formula; symmetry; functional; Bi-s weight at the VB edge [%]
AlBiF6; R-3; r²SCAN; 22